First-principles data

VCu₃Se₂S₂ (Cmm2) by SCAN (remark: doubtful: it includes the strain energy of another functional's geometry) → E_mix (ref. Cu₃VSe₄ and Cu₃VS₄, both P4̄3m) -2.44 meV/atom